DFT results

Calculations on Li2CaAg2P2 [R-3m] (-0.8% biaxial strain in the (10-10) plane) with r2SCAN meta-GGA yield a volume of 17.3 Å^3/atom.